the reaction CH2C* → CHC* + H* on N/Ti-terminated TiN(100) by r2SCAN+rVV10//rev-vdW-DF2 (remark: not checked against measurements) → surface reaction energy ΔE, each adsorbate in its own cell 0.86 eV
CH3CCHC(CH3)O_ads → CH3CCHCCH3_ads + O_ads on aluminum-terminated RuAl(100) by RPBE//rev-vdW-DF2 (remark: not checked against measurements) → surface reaction energy ΔE, each adsorbate in its own cell -0.37 eV